murashkoite (FeP)
functional: r2SCAN
magnetization μ_0M (r2SCAN): 0.00 T

Li₃TaS₄ in P-43m
functional: HSE06
calculated bandgap: 4.24 eV

CsNbI₆ in C2/c, gap: HSE06, wavelength: 589, thickness: 500
functional: an independent-particle absorption spectrum (r2SCAN+rVV10, shifted to HSE06's gap)
calculated optical absorption edge minus bandgap: 0.08 eV
index of refraction at 589 nm: 2.29
birefringence (λ = 589 nm): 0.966

K2ThF6 in P-31m
functional: PBE0
enthalpy of formation: -3.70 eV atom⁻¹

LaCuGa₂ in Cmcm
functional: r2SCAN+rVV10
density: 7.07 g/cm^3
energy relative to competing phases: 15 meV/atom
cohesive energy (E_coh): 4.21 eV atom⁻¹
density of states at the Fermi level: 0.56 per eV per atom

Pa2Ru2Sn in P4/mbm
functional: r2SCAN
density: 12.61 g/cm^3
energy relative to competing phases: -12 meV/atom
cohesive energy (E_coh): 6.33 eV atom⁻¹
density of states at the Fermi level: 0.78 per eV per atom

TlPb2CmTe4 in I4/mmm
functional: r2SCAN
density: 8.16 g/cm^3
energy relative to competing phases: 47 meV/atom
cohesive energy (E_coh): 3.37 eV atom⁻¹

La₂CuZrO₆ in P2₁/c
functional: r2SCAN+rVV10
density: 6.62 g/cm^3
cohesive energy (E_coh): 6.76 eV atom⁻¹

K3SbS4 in I-43m
functional: PBE
density: 2.51 g/cm^3
cohesive energy (E_coh): 3.09 eV atom⁻¹

Tl₃TaS₄ in Pmn2₁
functional: HSE06
calculated bandgap: 2.72 eV
measured: Tl3TaS4 (I-43m): band gap 2.6 eV

BaMnCuP₂ in P4₂/mmc
functional: r2SCAN
max. atomic moment: 3.62 Bohr magnetons
μ_0M: 0.46 T
unsigned degree of spin polarisation at E_F: 100 %
energy gain of the FM state over the most stable alternative spin configuration: 37 meV per magnetic atom

C14 HfAl2 in P63/mmc
functional: r2SCAN
enthalpy of formation: -0.51 eV atom⁻¹